Task: estimate the r²SCAN+rVV10 result for Ba$_2$ZnSbTe$_5$ (space group Cmc2$_1$).
Answer: density of states at the Fermi energy including spin-orbit interaction 0.22 per eV per atom

Q: What does DFT (r2SCAN) give for Ba$_2$Pt$_3$NbO$_{12}$ (space group C2)?
A: The density of states at the Fermi energy including spin-orbit interaction is 0.25 per eV per atom.

Q: What does DFT (r2SCAN) give for LaAcPd$_2$P$_2$ (space group P$\bar{3}$m1)?
A: The density of states at the Fermi energy including spin-orbit interaction is 0.14 per eV per atom.

Task: estimate the DFT (r2SCAN) result for cubic Laves phase TaBe$_2$.
Answer: density of states at the Fermi energy including spin-orbit interaction 0.44 per eV per atom and atomization energy per atom with SOC 5.26 eV/atom

Q: What does DFT (r2SCAN) give for AgPb$_2$TeO$_6$ (space group R3)?
A: The density of states at the Fermi energy including spin-orbit interaction is 0.11 per eV per atom.

Q: What does DFT (r2SCAN) give for Y4NpN5 (space group I4/m)?
A: The density of states at the Fermi energy including spin-orbit interaction is 0.22 per eV per atom.

Q: What does r²SCAN+rVV10 give for Ta$_2$WTe$_4$Se$_2$ (space group P3m1)?
A: The density of states at the Fermi energy including spin-orbit interaction is 0.53 per eV per atom.

Task: estimate the DFT (r2SCAN) result for NdRe$_4$Si$_2$ (space group Pnnm).
Answer: density of states at the Fermi energy including spin-orbit interaction 0.43 per eV per atom

Q: What does DFT (r2SCAN) give for Pt$_6$Cu$_5$In (space group P2/m)?
A: The density of states at the Fermi energy including spin-orbit interaction is 0.46 per eV per atom.

Q: What does DFT (r2SCAN) give for Ti5Sn4 (space group P63/mcm)?
A: The density of states at the Fermi energy including spin-orbit interaction is 0.47 per eV per atom.

Q: What does DFT (r2SCAN) give for SrHg (space group Pm$\bar{3}$m)?
A: The density of states at the Fermi energy including spin-orbit interaction is 0.65 per eV per atom.

Task: estimate the DFT (r2SCAN) result for Pt5Al (space group C2/m).
Answer: density of states at the Fermi energy including spin-orbit interaction 0.75 per eV per atom and atomization energy per atom with SOC 5.32 eV/atom